According to LAK, Hg₂ZnTe₃ [I-4m2] has an energy of formation of -0.2 eV/atom. According to PBE, CaAlSiH [P3m1] has an energy of formation of -0.4 eV/atom.